Calculated properties

Q: What does r2SCAN give for the (11-20) facet of AsAuC2Ta4 (space group P-6m2, #187) (8.1-Å-thick slab)?
A: The surface energy is 2.49 J/m2.

Q: What does PBEsol give for the (11-20) facet of Co2NiPd3 (space group P3m1, #156) (5.3-Å-thick slab)?
A: The surface energy is 2.15 J/m2.